Simulation summary

PBEsol run on SrMgSn₂Se₄ [Imma, #74], ordered Imma structure with 62% unlike-atom pairs finished: formation energy = -0.99 eV/atom
r²SCAN+rVV10 run on HgAg₄ [Immm, #71] finished: formation energy = 0.01 eV/atom
SevenNet-l3i5 (machine-learned potential) run on BaSrHf₂O₆ [I-42m, #121] finished: formation energy = -3.38 eV/atom
r2SCAN run on Ti₄MoCN₂ [P-6m2, #187] finished: formation energy = -1.16 eV/atom
r2SCAN run on SrGa₂PtO₆ [R-3, #148] finished: formation energy = -1.95 eV/atom
HSE06 run on TaW₃Te₈ [P-6m2, #187] (remark: doubtful: it includes the strain energy of another functional's geometry) finished: formation energy = -0.19 eV/atom
r2SCAN run on Ce₂Ni₄InSi₃ [P-4m2, #115] finished: formation energy = -0.67 eV/atom
HSE06 run on Hf₂ZrCo₄Ge₂Si₂ [Immm, #71] finished: formation energy = -0.60 eV/atom
LDA run on Ge5STe4 [Imm2] (remark: doubtful: it includes the strain energy of another functional's geometry) finished: formation energy = -0.15 eV/atom
MACE-MPA-0 (machine-learned potential) run on NdBiSbO4Cl [I4/mmm] finished: formation energy = -2.15 eV/atom
MACE-MPA-0 (machine-learned potential) run on MnFe₂Pt₂Co₅ [P4/mmm, #123] finished: formation energy = -0.02 eV/atom
r2SCAN run on CsVBr6 [F-43m] finished: formation energy = -1.23 eV/atom
r²SCAN+SOC run on AgSnBi [P-43m, #215] (remark: doubtful: it includes the strain energy of another functional's geometry) finished: formation energy = 0.16 eV/atom
RPA@r²SCAN run on CuVF₆ [R-3, #148] finished: formation energy = -2.34 eV/atom
HSE06 run on Fe₂CoAlC [P4/mmm, #123] (remark: doubtful) finished: formation energy = 0.02 eV/atom
OFR2 run on W₂RuCo₂Si₄ [P3m1, #156] finished: formation energy = -0.24 eV/atom
HSE06 run on Ti5Ga3 [Cmmm] finished: formation energy = -0.41 eV/atom
PBEsol run on NiAuSn₄ [P4/mmm, #123] finished: formation energy = -0.18 eV/atom
MACE-MPA-0 (machine-learned potential) run on VTa₃C₃Si [R3m, #160] finished: formation energy = -0.45 eV/atom
r2SCAN run on CaLa3Pt2Si2 [P1] finished: formation energy = -0.97 eV/atom
PET-OMat-S (machine-learned potential) run on Ag₂AuGa₄ [C2/m, #12] finished: formation energy = -0.06 eV/atom
HSE06 run on CaK2I4 [C2/m] (remark: doubtful: it includes the strain energy of another functional's geometry) finished: formation energy = -1.74 eV/atom
PBEsol run on Zr₄CuAl [P4/mmm, #123] finished: formation energy = -0.21 eV/atom
rVV10 run on Hf₄ZrS₅Se₅ [P3m1, #156] finished: formation energy = -1.49 eV/atom
r2SCAN run on Ni₈AgSn₃ [P-6m2, #187] (remark: doubtful: it includes the strain energy of another functional's geometry) finished: formation energy = 0.01 eV/atom
PBEsol run on Co₂Cu₃ [R-3m, #166] finished: formation energy = 0.05 eV/atom
SCAN run on MgSc₂ZrO₆ [R3, #146] finished: formation energy = -3.68 eV/atom
MS2 run on SrScS₂ [Imma, #74], C2/m-ordered (remark: doubtful: it includes the strain energy of another functional's geometry) finished: formation energy = -2.01 eV/atom
LAK run on AgCuAl2S4 [I-42m] (remark: doubtful: it includes the strain energy of another functional's geometry) finished: formation energy = -0.97 eV/atom
PBEsol run on BaScTi₂O₆ [P4/mmm, #123] finished: formation energy = -3.07 eV/atom
PET-MAD-S 1.6 (machine-learned potential) run on RbLiH2Br2Cl2 [C2], C2 order with 44% unlike pairs (remark: doubtful: it relaxed to a cell whose proportions differ from the given one's by over 8%) finished: formation energy = -1.26 eV/atom
RPA@r²SCAN run on Co₃PdSe₄S₄ [C2/m, #12] finished: formation energy = -0.32 eV/atom